Calculated properties

Q: What does PBEsol give for Si: the Si(001) surface with 4 O and 1 H added, structure 752007?
A: The energy relative to the starting structure is 0.03 eV.